Simulation summary

LaCuOSe (P4/nmm), -1.6% biaxial strain in the (001) plane by DFT-PBEsol => ε_s 19.2
NaCl-type LiF by DFT-PBE => ε_s 10.5; vs measured: static permittivity 8.81
rhombohedral ordered Mg0.5Zn0.5O (R3m, no. 160), -1% biaxial strain in the (10-10) plane by DFT-PBE => ε_s 7.7
wurtzite AlN (P63mc), +2.4% biaxial strain in the (0001) plane by PBE+D4 => ε_s 9.0; vs measured: unstrained AlN (P63mc): static permittivity 8.8 (at 10 GHz)
zinc-blende GaP (F-43m, no. 216), -2% biaxial strain in the (001) plane by DFT-PBE => ε_s 12.6; vs measured: unstrained GaP (cubic, F-43m): static permittivity 11.1
rock-salt MgSe by DFT-PBEsol => ε_s 17.2
orthorhombic YSc2In2N5 (Imm2, no. 44), -0.8% biaxial strain in the (001) plane by DFT-PBEsol (remark: doubtful) => ε_s 48.5
tetragonal ordered K0.4Na0.6Br (I4/mmm, no. 139), on the lattice of K2Na3Cl5 by DFT-r2SCAN => ε_s 5.1
orthorhombic NaYOS (Pmm2, no. 25) by DFT-PBEsol => ε_s 7.2
orthorhombic ordered Sn0.5Ge0.5O2 (Pnc2, no. 30) by DFT-PBEsol => ε_s 15.6
tetragonal ordered Cd0.5Zn0.5S (P-4m2, no. 115) by DFT-PBEsol => ε_s 9.6
trigonal Mg2ZnO3 (P-3m1, no. 164), -0.75% biaxial strain in the (0001) plane by DFT-PBEsol => ε_s 13.3
Janus SnSSe, +2.4% biaxial strain in the (0001) plane by PBE+D3(BJ) (remark: doubtful) => ε_s 20.9
rhombohedral ordered AlP0.5As0.5 (R3m, no. 160), +3% uniaxial strain along [0001] by DFT-PBEsol => ε_s 11.2
wurtzite AlSb (P63mc), +2% biaxial strain in the (10-10) plane, other dimensions held by DFT-PBE (remark: doubtful) => ε_s 13.8; vs measured: unstrained AlSb (cubic, F-43m): static permittivity 11.63
rhombohedral NaLiBi2O6 (R3, no. 146) by DFT-PBE (remark: doubtful) => ε_s 19.3